{"compound": "interstitial O in amorphous Ga-Zn oxide (Ga:Zn = 2:1)", "system": "at a site where it rests at charge 0 as a peroxide ion, with O bonded to Ga at 1.89 Å, Ga at 2.00 Å, Zn at 2.45 Å, and O bonded to Zn at 1.97 Å, Ga at 2.07 Å", "method": "HSE06", "remark": "a learned potential made the glass; not checked against measurements, and a related check on crystals missed; the RPA puts such levels lower in energy; one site in one model", "E_CBM - E(0/2−) [eV]": 1.43}
{"compound": "pristine am-InGaZnO₄ surface", "system": "surface Zn atom (bonded to 3 O, and to As of the adsorbate; 1.6 Å below the adsorbate-free surface's top heavy atom) beside intact adsorbed AsH3, at a coverage of 0.86/nm²", "method": "r²SCAN ΔSCF on r²SCAN+rVV10 geometries", "remark": "its lab check passed, but had no case like this; one small patch, and a learned potential made the glass", "ΔE_B(Zn 2p3/2) relative to the substrate line [eV]": 0.53, "initial-state contribution to the substrate-referenced zinc 2p3/2 binding-energy shift [eV]": 0.67, "Zn 2p3/2 XPS shift due to final-state effects, measured from the substrate's own peak [eV]": -0.14}
{"compound": "wurtzite aluminium nitride", "system": "La substituting for Al, charge-neutral", "method": "r2SCAN", "on-site force constant of La along the softest direction [eV/Å²]": 20.1, "middle eigenvalue of the on-site force-constant matrix of La [eV/Å²]": 20.1, "on-site force constant of La along the stiffest direction [eV/Å²]": 20.2}
{"compound": "NO adsorbed on Si-terminated PtSi(011) (axes b < a < c)", "method": "rev-vdW-DF2", "remark": "this method missed its lab check on binding energies", "harmonic ΔG_ads at 200 °C, 10 Pa [eV]": -0.18, "harmonic ΔG_ads at 300 °C, 10 Pa [eV]": 0.08, "harmonic ΔG_ads at 400 °C, 10 Pa [eV]": 0.33}
{"compound": "bare tungsten(110)", "system": "reaction Si2Cl6 → Si2Cl3* + Cl* + Cl* + Cl* (in which further bonds part too), 1.13 nm² surface unit cell", "method": "rev-vdW-DF2//r²SCAN+rVV10", "remark": "r2SCAN+rVV10 missed its lab check on barriers", "apparent activation energy relative to the separated reactants [eV]": -0.57}
{"compound": "amorphous oxide with a metal composition of In:Ga:Zn = 2:1:2", "system": "Ga atom (bonded to 4 O; 2.69 Å from the defect) at interstitial H (charge -1; as a hydroxyl; nearest metals Zn at 2.5 Å, In at 2.7 Å, Ga at 2.7 Å, Ga at 2.9 Å and Ga at 3.0 Å)", "method": "r2SCAN", "remark": "not checked against measurements; a learned potential made the glass; it may ionize in a larger cell; metals trap two of the electrons, and in HSE06 such forms are almost never as stable as charge +1; includes a lasting rearrangement of the glass; without the cell's charged background, about 0.2 eV higher per unit of positive charge; with the core hole its sign may differ", "Ga 1s XPS binding energy shift (initial-state approximation) referenced to the mean of all Ga sites in the defect-free film [eV]": 0.07, "initial-state contribution to the Ga 1s binding energy shift, referenced to the same atom with no defect present [eV]": -0.11}
{"compound": "gaseous HfCl2(OMe)2", "system": "name: dichlorodimethoxohafnium", "method": "ωB97M-V//ωB97X-D3(BJ)", "O 2p character of the orbital vacated on vertical ionization [%]": 68, "H 1s character of the orbital vacated on vertical ionization [%]": 13, "Cl 3p character of the orbital vacated on vertical ionization [%]": 10, "C 2p character of the orbital vacated on vertical ionization [%]": 7, "RMS radius of the orbital vacated by vertical ionization [Å]": 2.3}
{"compound": "4H-carborundum", "system": "Ir substituting for C, polytype 4H, cubic (k) C site, charge state +1, N_def = 1E20 cm^-3, direction-averaged, carrier scattering of phonons omitted", "method": "r²SCAN + T-matrix and Boltzmann transport", "remark": "this method missed its lab check on dopants that give free carriers; the defect's scattering is probably a little low", "lattice thermal conductivity (LTC) at T = 200 K [W m-1 K-1]": 171, "lattice thermal conductivity (LTC) at T = 400 K [W m-1 K-1]": 111, "lattice thermal conductivity (LTC) at T = 600 K [W m-1 K-1]": 83.0}
{"compound": "amorphous indium zinc oxide with an atomic In:Zn ratio of 1:1", "system": "O atom (neighbours Zn at 2.04 Å (which has 4 O), In at 2.07 Å (5 O), In at 2.14 Å (5 O), In at 2.28 Å (6 O)), sample 3, generated by quenching, no defect introduced, smeared by 1 eV, energy axis anchored to the peak position measured for ZnO", "method": "r²SCAN with half a core hole", "remark": "such values missed their lab check; a learned potential made the glass", "O K-edge XANES onset energy at σ = 0.25 Mb [eV]": 531.55, "center of mass of the O K-edge XAS spectrum between 528 and 548 eV [eV]": 538.37, "O K-edge NEXAFS peak position (1st of 2) [eV]": 534.2, "energy of the 2nd of 2 maxima in the oxygen K-edge X-ray absorption spectrum [eV]": 538.0}
{"compound": "loss of one H atom from adsorbed COOH to the Ni(111) surface, leaving CO₂* and H*", "method": "rev-vdW-DF2", "remark": "this method missed its lab check", "transition-state energy relative to the adsorbed reactant [eV]": 0.93}
{"compound": "the gas-phase dissociation GaMe2(StBu)⁻ → GaMe2 + StBu⁻", "method": "ωB97M-V//ωB97X-D3(BJ)", "remark": "not checked against measurements", "ΔE of dissociation at 0 K [eV]": 1.73}
{"compound": "bare α-Al2O3(0001)", "system": "F atom (bonded to S, and to Al of the surface) of intact adsorbed SF6, coverage 0.73 per nm²", "method": "PBEsol ΔSCF on r²SCAN+rVV10 geometries", "remark": "its lab check passed, but had no case like this; less sure, as electrons probably drifted into a level that the hole pulls down", "F 1s XPS binding energy referred to the vacuum level of the surface before adsorption and calibrated to a single measured peak [eV]": 694.29}